r2SCAN+rVV10 run on clean TaC(100), etch step HF(g) → F (on 1 Ta) + H (on 1 C) (HF breaking its H-F bond), in-plane supercell area: 1.29 nm2 finished: Bader charge of the reacting Ta atom at the transition state = 2.12 e, Bader charge of the reacting C atom at the transition state = -1.91 e, Bader charge of the reacting F atom at the transition state = -0.75 e, Bader charge of the reacting H atom at the transition state = 0.54 e